First-principles data

When N on O's site next to P on Si's site in ZrSiO4 in I41/amd (charge -1, spin 1/2, about C1 symmetry, nucleus: Zr with 8 O at 2.20 to 2.32 Å, with the most spin) is calculated with DD-PBE0 on HSE06 geometries (remark: not checked against measurements; this charge is never the stable one), the quadrupolar coupling constant of ⁹¹Zr is -55.9 MHz.
We ran PBEsol on HSE06 geometries on Si on Hf's site next to a vacancy of O in HfZrO4 in Pc (polar orthorhombic phase, Hf and Zr in alternate (001) planes, charge +1, spin 1/2, on the O site with 2 Hf and 2 Zr at a mean 2.19 Å, about C1 symmetry, nucleus: Zr with 6 O at 2.06 to 2.27 Å, 3.4 Å from the atom with the most spin) (remark: not checked against measurements; this charge is never the stable one) and found that its quadrupolar coupling constant of ⁹¹Zr is 47.8 MHz.
We ran hybrid DFT (HSE06) on a tantalum–strontium defect pair (TaZr–SrZr) in monoclinic zirconium dioxide (charge -2, spin 1/2, about C1 symmetry, nucleus: Zr with 7 O at 2.06 to 2.27 Å, 3.42 Å from the atom with the most spin) (remark: not checked against measurements) and found that its quadrupolar coupling constant of ⁹¹Zr is -23.5 MHz and its asymmetry parameter of the electric-field-gradient (EFG) tensor is 0.13.
We ran PBEsol on HSE06 geometries on Zr on Si's site next to interstitial Na in alpha-quartz SiO2 in P3221 (charge 0, spin 1/2, about C1 symmetry, nucleus: Zr with 4 O at 1.97 to 2.06 Å, part of the defect and with the most spin) (remark: not checked against measurements; this charge is never the stable one) and found that its quadrupolar coupling constant of ⁹¹Zr is 69.5 MHz.
We ran PBEsol on HSE06 geometries on a zirconium–calcium defect pair (ZrAl–CaAl) in aluminum nitride (charge +1, spin 1/2, about C1 symmetry, nucleus: Zr with 4 N at 1.99 to 2.07 Å, part of the defect, 4.73 Å from the atom with the most spin) and found that its quadrupolar coupling constant of ⁹¹Zr is -25.1 MHz and its N↑ − N↓ in the atom's Voronoi cell is 0.000 electrons.